PBEsol run on gamma-In2Se3 [P61] finished: theoretical minimum direct band gap = 0.987 eV; vs experimental value: band gap 2.0 eV (γ, approximate)
r²SCAN run on GaCoO3 [Pm-3m] (remark: doubtful) finished: max. atomic spin moment ms = 1.595 μ_B
PBE+D3(BJ) run on WZrSSe3 [P3m1], at the lattice parameters of WMoSSe3 finished: mean distance to the closest neighbouring atom = 2.531 Å, average distance from the Zr site to its 6 nearest neighbors = 2.567 Å
r²SCAN run on GaN [P63/mmc] finished: bulk modulus = 165 GPa; vs experimental value: GaN (wurtzite, P63mc): bulk modulus 210 GPa (Brillouin scattering)